Calculated properties

RbZn₂(HPO₄)(PO₄) (P-1), C substituting for O (C_O), 2i Wyckoff site with reduced coordinates (0.43, 0.7, 0.55)
functional: r2SCAN with HSE06 band edges
unpaired electrons (charge +2): 0.00
unpaired electrons (charge +1): 1
unpaired electrons (charge 0): 0.00
unpaired electrons (charge -1): 1
unpaired electrons (charge -2): 0.00

HgGa₄As₄Se (R3m), As vacancy (V_As), at (0, 0, 0.05), Wyckoff 3a
functional: r2SCAN+rVV10 with HSE06 band edges
remark: further charges may be stable
unpaired electrons (charge +1): 0.00
unpaired electrons (charge 0): 1
unpaired electrons (charge -1): 0.00

2H-CuInO2 (P63/mmc), N on O's site
functional: r2SCAN with HSE06 band edges
remark: further charges may be stable
unpaired electrons (charge 0): 1
unpaired electrons (charge -1): 0.00

sinnerite (Cu₆As₄S₉), As vacancy (V_As), at (0.26, 0.75, 1.0), Wyckoff 1a
functional: r2SCAN with HSE06 band edges
remark: further charges may be stable
unpaired electrons (charge +1): 0.00
unpaired electrons (charge -1): 0.00
unpaired electrons (charge -2): 1
unpaired electrons (charge -3): 0.00

Ca₃Ga₂N₄ (C2/c), Ga-on-N antisite (Ga_N), on the 8f position with (x, y, z) = (0.12, 0.33, 0.02)
functional: r2SCAN with HSE06 band edges
remark: further charges may be stable
unpaired electrons (charge +4): 0.00
unpaired electrons (charge +2): 0.00
unpaired electrons (charge +1): 1
unpaired electrons (charge 0): 2
unpaired electrons (charge -1): 1
unpaired electrons (charge -2): 0.00

ferroelectric LiTaO3 (R3c), Mo on Li's site
functional: r2SCAN with HSE06 band edges
remark: further charges may be stable
unpaired electrons (charge +5): 0.00
unpaired electrons (charge +4): 1
unpaired electrons (charge +3): 2
unpaired electrons (charge +2): 3
unpaired electrons (charge +1): 2
unpaired electrons (charge -1): 0.00

LaSeF (P63/mmc), Se on F's site
functional: r2SCAN with HSE06 band edges
unpaired electrons (charge +3): 0.00
unpaired electrons (charge +2): 1
unpaired electrons (charge +1): 0.00
unpaired electrons (charge -1): 0.00

Sr₃(BO₃)P (P6₃/mmc), P vacancy (V_P)
functional: r2SCAN with HSE06 band edges
unpaired electrons (charge +2): 1
unpaired electrons (charge +1): 0.00
unpaired electrons (charge 0): 1